Computed values

PtAl2 [Fm-3m], migration of the N interstitial by r2SCAN (remark: not checked against measurements; the lowest interstitial has a host atom off its site, which may take a high barrier to reach; in the undisturbed crystal it would dissolve less, bind to vacancies much more strongly and perhaps move faster) => Em (3D diffusion, without ZPE) 1.42 eV, ZPE-corrected migration barrier for 3D diffusion 1.40 eV
Al3Sc [Pm-3m], migration of the Br interstitial, in its equilibrium configuration Br kicks out a host Al atom and occupies its site by r2SCAN (remark: not checked against measurements; the small cell strains the saddle, raising its energy) => Em (3D diffusion, without ZPE) 1.51 eV, ZPE-corrected migration barrier for 3D diffusion 1.52 eV